r²SCAN gives interstitial K (K_i) diffusion in C-type Sc2O3 (path: the lowest for long-range travel, charge +1) (remark: a rival form or path lies close; not checked against measurements) a migration energy Em at ΔV/V0 = -1.5% (hydrostatic) of 2.038 eV, a migration energy Em at ΔV/V0 = +1.5% (hydrostatic) of 1.849 eV, a minimum hopping barrier among orientations at ε_biaxial = -2% in the (001) plane of 1.947 eV, a minimum hopping barrier among orientations at ε_biaxial = +2% in the (001) plane of 1.634 eV, an Em under [110] uniaxial stress at -1% strain (most favourable orientation) of 1.906 eV and an Em under [110] uniaxial stress at +1% strain (most favourable orientation) of 1.847 eV.

r²SCAN predicts that Ca migration by the interstitial mechanism in zinc-blende GaP [F-43m] (path: the lowest for long-range travel, charge +2) (remark: not checked against measurements) has a migration energy Em at ΔV/V0 = -1.5% (hydrostatic) of 1.619 eV, a migration energy Em at ΔV/V0 = +1.5% (hydrostatic) of 1.517 eV, a minimum hopping barrier among orientations at ε_biaxial = -2% in the (001) plane of 1.632 eV, a minimum hopping barrier among orientations at ε_biaxial = +2% in the (001) plane of 1.478 eV, an Em under [110] uniaxial stress at -1% strain (most favourable orientation) of 1.529 eV and an Em under [110] uniaxial stress at +1% strain (most favourable orientation) of 1.493 eV.